Within DFT-r2SCAN, Au at an interstitial site in ferroelectric LiNbO3 (remark: the guest may have taken a host atom's site) is found to have a distance from the Au atom to its nearest neighbour, O (charge +5) of 2.00 Å, a distance from the Au atom to its nearest neighbour, O (charge +3) of 2.02 Å and a distance from the Au atom to its nearest neighbour, O (charge +1) of 2.06 Å.
Within DD-RSH-CAM, Au at an interstitial site in argutite (GeO2) is found to have a distance from the Au atom to its nearest neighbour, O (charge +5) of 1.89 Å, a distance from the Au atom to its nearest neighbour, O (charge +4) of 1.88 Å, a distance from the Au atom to its nearest neighbour, O (charge +3) of 1.87 Å, a distance from the Au atom to its nearest neighbour, O (charge +2) of 1.92 Å and a distance from the Au atom to its nearest neighbour, O (charge +1) of 1.96 Å.
Au at an interstitial site in ordered inverse spinel Zn2SnO4 (space group P4122) was studied in DFT-r2SCAN, where its distance from the Au atom to its nearest neighbour, O (charge +1) equals 1.94 Å.